Calculated properties

| formula | system | theory | remark | result |
|---|---|---|---|---|
| reaction CoCp(CO)2* → Co(cyclo[CCHCHCHCH])(CO)2* + H* on Co/Si-terminated CoSi(100) precovered with 2.6 N(CH3)2 per nm² | 1.56 nm² cell | rev-vdW-DF2 | - | TS C···H distance (bond cleavage) 1.40 angstrom; magnitude of the imaginary vibrational wavenumber at the saddle point, slab kept rigid 340 cm-1; net charge on the adsorbate at the saddle point (Bader partitioning) -0.66 e; ZPE difference between transition state and initial state -0.14 eV |
| the reaction Ti(C6H6)2* → Ti(cyclo[CCHCHCHCHCH])(C6H6)* + H* on Si-terminated C54-TiSi2(111) precovered with 17.6 Ti per nm² | 1.82 nm² cell | rev-vdW-DF2 | the surface itself rearranges | TS C···H distance (bond cleavage) 1.48 angstrom; magnitude of the imaginary vibrational wavenumber at the saddle point, slab kept rigid 921 cm-1 |